| crystal | case | functional | remark | result |
|---|---|---|---|---|
| interstitial C near the interface of SiO2 on 4H-SiC(1-100) | 2.4 Å into the 4H-SiC from interface 1, bonded to 1 C + 2 Si at charge +2, bonded to 1 C + 3 Si at charge -2 | TASK | one site in one model; its depth differs with its charge; the same calculation in HSE06 missed its lab check | trap energy E_T − E_V for the +2/+1 transition, with E_V of 4H-SiC 0.64 eV; trap energy E_T − E_V for the -1/-2 transition, with E_V of 4H-SiC 2.57 eV |
| V_Si near the Al2O3/4H-SiC(0001) interface | Si-face 4H-SiC (0001) with Al2O3, interface 1, site 0.8 Å inside the 4H-SiC bonded to 3 C atoms and 1 O atoms | TASK | one site in one model; the defect moves or rebonds away from this site; not converged with the cell's size; the same calculation in HSE06 missed its lab check | trap energy E_T − E_V for the +2/-4 transition, with E_V of 4H-SiC 1.19 eV |